Simulation summary

Q: What does r2SCAN+rVV10 give for pentakis(dimethylamido)tantalum adsorbed on a full inhibitor layer of acetylacetone (enol) (bound by Hacac → C5H7O2* + ½ H2; 2.5 per nm²), less one molecule per cell, on clean (0001) facet of Ru (1.57 nm² cell)?
A: The shortest distance from the molecule's H to the surface's Ru is 2.90 Å, the height of the precursor's Ta above the undisturbed layer's top heavy atom is 3.0 Å and the net Bader charge of the adsorbed molecule is 0.01 e.